According to r2SCAN+rVV10, rock-salt lanthanum antimonide has a rigidity modulus of 34 GPa and an E-modulus of 85 GPa.

According to PBE, KReO4 (space group I41/a) has a formation enthalpy of -1.95 eV per atom. As measured, it has a formation enthalpy of -1104 kJ/mol, or -1.907 eV/atom (298.15 K).

At the r2SCAN level, hexagonal vanadium chromium carbide VCrC2 (space group P6_3/mmc, #194) shows a formation enthalpy of -0.16 eV per atom.

At the PET-MAD, anharmonic (SCPH), static frequency at 300 K, on a structure that the potential relaxed and DFT didn't level, tetragonal titanium vanadium arsenide TiVAs (space group I4/mmm, #139) (temperature: 300) shows a static frequency of the lowest Γ-point optical phonon at 300 K from SCPH with a machine-learned potential of 128 1/cm.